{"compound": "F6GeSr", "space_group": "Fm-3m, #225", "system": "ε_biax = -2.4% in the (111) plane", "method": "r2SCAN", "remark": "without LO-TO splitting", "highest Γ-point phonon frequency [cm⁻¹]": 667}
{"compound": "GeSi3C3Sn", "space_group": "Pmm2", "method": "SCAN", "remark": "doubtful: it includes the strain energy of another functional's geometry", "E_form [eV per atom]": 0.1}
{"compound": "As2Ca2Sr", "space_group": "P-3m1, #164", "system": "ε_biax = +1.2% in the (0001) plane", "method": "r2SCAN", "min. optical phonon freq. at Γ (imag. as negative) [cm⁻¹]": 97.28, "one-third of the trace of the high-frequency dielectric tensor": 6.476, "zero-frequency electronic refractive index (directional average)": 2.545, "signed birefringence (nε − nω)": 0.085}
{"compound": "C2NTi3", "space_group": "Immm, #71", "method": "SOGGA11", "average DOS within approximately ±0.4 eV of the Fermi level [states/eV per atom]": 0.275}
{"compound": "ordered In0.5Ga0.5As", "space_group": "Cm, #8", "system": "ε_biax = +0.75% in the (001) plane", "method": "PBEsol", "calculated energy gap [eV]": 0.0, "observed": "unstrained In0.5Ga0.5As (alloy, F-43m): band gap = 0.81 eV"}
{"compound": "PbHg2S3", "space_group": "Cc", "method": "r2SCAN", "remark": "doubtful: the cell's symmetry or starting geometry may have kept it from a lower structure; without LO-TO splitting", "highest Γ-point phonon frequency [cm⁻¹]": 276}
{"compound": "Heusler AlNbRu2", "system": "+1.5% [111] uniaxial strain", "method": "LDA", "calculated energy gap [eV]": 0.0}
{"compound": "CaMgSe2", "space_group": "P4/mmm", "method": "HSE06", "calculated energy gap [eV]": 2.1}
{"compound": "MoRu4Co", "space_group": "R3", "method": "PBEsol", "remark": "without LO-TO splitting", "highest Γ-point phonon frequency [cm⁻¹]": 251}
{"compound": "Zr3O", "space_group": "P6322", "method": "HSE06", "remark": "doubtful: it includes the strain energy of another functional's geometry", "E_form [eV per atom]": -1.5}
{"compound": "FeTi2V3", "space_group": "R-3m, #166", "method": "PET-OMat-S (machine-learned potential)", "Hill-averaged shear modulus GH [GPa]": 59.59, "Hill Young's modulus EH [GPa]": 159.5, "c11 [GPa]": 230.9, "c12 [GPa]": 112.2, "c13 [GPa]": 138.1, "c33 [GPa]": 246.4}
{"compound": "Ag2BaHfS3Se", "space_group": "P1, #1", "method": "r2SCAN", "εs": 13}
{"compound": "AuCsMgTe2", "space_group": "Cmme, #67", "method": "r²SCAN+rVV10", "calculated lowest direct bandgap [eV]": 2.571}
{"compound": "InNaS2", "space_group": "R-3m, #166", "method": "PBEsol", "min. optical phonon freq. at Γ (imag. as negative) [cm⁻¹]": 122.0, "mean phonon thermal conductivity κph at a temperature of 300 K [W/m-K]": 2.709, "lattice thermal conductivity perpendicular to the c axis at 300 K [W/m-K]": 3.208, "c-axis κ_lat at 300 K [W/m-K]": 1.711, "Tr(κL)/3 at 300 K with zero isotopic mass variance [W/m-K]": 2.712}
{"compound": "Ga3La2Sc", "space_group": "P4/mmm, #123", "method": "vdW-DF3-opt1", "remark": "without LO-TO splitting", "highest Γ-point phonon frequency [cm⁻¹]": 188}
{"compound": "FeGa", "space_group": "Cmcm, #63", "method": "HSE06", "remark": "not the ground state; without LO-TO splitting", "highest Γ-point phonon frequency [cm⁻¹]": 276}